| crystal | case | functional | remark | reaction threshold energy from thermochemistry at 0 K [eV] |
|---|---|---|---|---|
| dissociative electron attachment to gas-phase SbHCl yielding Cl⁻ and SbH | - | r²SCAN-D4//ωB97X-D3(BJ) | not checked against measurements | -0.40 |
| reaction RhOI$_{2}$(g) + e⁻ → RhI$_{2}$⁻(g) + O(g) | - | B2GP-PLYP-D3(BJ)//ωB97X-D3(BJ) | not checked against measurements | 0.66 |
| the gas-phase ion-pair formation e⁻ + Rh(SiH3)(CO)2 → Rh(SiH3)(CO)⁻ + CO⁺ + e⁻ | - | B2GP-PLYP-D3(BJ)//ωB97X-D3(BJ) | not checked against measurements | 14.35 |
| the gas-phase dissociative ionization e⁻ + InMe2(acac) → InMe(acac)⁺ + CH3 + 2 e⁻ | acac: acetylacetonato | B2GP-PLYP-D3(BJ)//ωB97X-D3(BJ) | not checked against measurements | 8.50 |